DFT results

## CuAlO₂(011̄2) [R3̄m]/HfO₂(110) [Fm3̄m] heterostructure
r2SCAN+rVV10 with HSE06 band edges results
band offset VBM(CuAlO₂) − VBM(HfO₂): 2.19 eV
band offset CBM(CuAlO₂) − CBM(HfO₂): 0.252 eV

## 1L-Bi₂Te₂Se/1L-In2Se3-oct
r2SCAN+rVV10 results
interfacial binding energy (Eb): 13.9 meV/Å²
interlayer spacing: 3.48 Å
interface dipole energy: -0.216 eV

## 1L-SnS₂/1L-PbBi₂Te₄
r2SCAN+rVV10 with HSE06 band edges results
remark: this method failed a lab check: barrier for holes
band offset VBM(PbBi₂Te₄) − VBM(SnS₂): 1.63 eV

## tetragonal AlPt₃ (space group P4/mbm, no. 127)
DFT-r2SCAN results
density: 17.23 g/cm^3
energy above the lowest-energy combination of other phases: -36 meV/atom
crystal binding energy relative to isolated atoms: 5.89 eV per atom
DOS at EF: 0.51 per eV per atom
experiment: AlPt3 (phase not stated): density 17.453 g/cm³ (X-ray)

## junction between β-(Al₀.₃₇₅Ga₀.₆₂₅)₂O₃ and β-AlIn₀.₂₅Ga₀.₇₅O₃, strained to β-Ga₂O₃ (001)
a dielectric-dependent hybrid with spin–orbit coupling results
band offset CBM(β-AlIn0.25Ga0.75O3) − CBM(β-(Al0.375Ga0.625)2O3): -0.103 eV
theoretical band gap of β-(Al0.375Ga0.625)2O3: 5.71 eV
theoretical band gap of β-AlIn₀.₂₅Ga₀.₇₅O₃: 5.71 eV

## junction between ZnCdSe (18.75% Zn) and Zn₀.₃₇₅Cd₀.₂₅Mg₀.₃₇₅S₀.₀₆₂₅Se₀.₈₇₅Te₀.₀₆₂₅, strained to InP (001)
HSE06 with spin–orbit coupling results
band offset CBM(Zn₀.₃₇₅Cd₀.₂₅Mg₀.₃₇₅S₀.₀₆₂₅Se₀.₈₇₅Te₀.₀₆₂₅) − CBM(Zn₀.₁₈₇₅Cd₀.₈₁₂₅Se): 0.614 eV
band offset VBM(Zn₀.₁₈₇₅Cd₀.₈₁₂₅Se) − VBM(Zn₀.₃₇₅Cd₀.₂₅Mg₀.₃₇₅S₀.₀₆₂₅Se₀.₈₇₅Te₀.₀₆₂₅): 0.189 eV
theoretical band gap of Zn₀.₁₈₇₅Cd₀.₈₁₂₅Se: 1.46 eV
theoretical band gap of Zn₀.₃₇₅Cd₀.₂₅Mg₀.₃₇₅S₀.₀₆₂₅Se₀.₈₇₅Te₀.₀₆₂₅: 2.26 eV

## Ti₂GaC(0001) [P6₃/mmc]/WS₂(0001) [P6₃/mmc] stack
r2SCAN+rVV10 results
closest atomic contact across the interface: 2.46 Å
interface dipole potential: 0.198 eV

## AlGaSb₂(110) covered by Lu₃Si₅
r2SCAN with HSE06 band edges results
remark: this method failed a lab check: a barrier's change between two contacts on one III–V crystal; this method failed a lab check: a barrier's change between two nitrides or other such compounds on Si or Ge
ΦBn: 0.371 eV
ΦBp: 0.477 eV

## Zr2PbC (space group P63/mmc)
DFT-r2SCAN results
density: 8.93 g/cm^3
energy above the lowest-energy combination of other phases: -37 meV/atom
crystal binding energy relative to isolated atoms: 6.25 eV per atom
DOS at EF: 0.41 per eV per atom
experiment: density 9.2 g/cm³ (M2AX (211 MAX phase), theoretical density from lattice parameters)

## RbYS₂(0001) [R3̄m]/MgI₂(0001) [P3̄m1] stack
r2SCAN+rVV10 results
work per unit area to separate the interface into two free surfaces: 0.149 J/m²
closest atomic contact across the interface: 3.87 Å
interface dipole potential: -0.443 eV

## Fm-3m ScS(100) on Fd-3m LaNi2(100)
r2SCAN+rVV10 results
work per unit area to separate the interface into two free surfaces: 1.79 J/m²
closest atomic contact across the interface: 2.36 Å
work function difference (ScS minus LaNi₂): -0.646 eV

## Ga₂O₃(0001) [R3̄c]/Na₂Se(111) [Fm3̄m] heterostructure
r2SCAN+rVV10 with HSE06 band edges results
band offset VBM(Ga₂O₃) − VBM(Na₂Se): -0.279 eV
band offset CBM(Ga₂O₃) − CBM(Na₂Se): 1.41 eV

## SrO(100) [Fm3̄m]/Cu₂ZnSnS₄(001) [I4̄] heterostructure, lattice match 2
r2SCAN+rVV10 with HSE06 band edges results
band offset VBM(SrO) − VBM(Cu₂ZnSnS₄): -1.86 eV
band offset CBM(SrO) − CBM(Cu₂ZnSnS₄): 1.59 eV

## NdTe(100) [Fm3̄m]/BaO(100) [Fm3̄m]
r2SCAN+rVV10 with HSE06 band edges results
remark: this method failed a lab check: a barrier's change between two metals on one substrate; 4f levels left out
ΦBn: -0.102 eV
ΦBp: 3.33 eV

## Pm-3m MgAu(110) on P43212 Y2Ge2O7(101)
r2SCAN+rVV10 results
closest atomic contact across the interface: 1.95 Å
interface dipole potential: -0.665 eV

## MoTe2 on HfNBr
r2SCAN+rVV10 results
interfacial binding energy (Eb): 15.1 meV/Å²
interlayer spacing: 3.71 Å
interface dipole energy: 0.0999 eV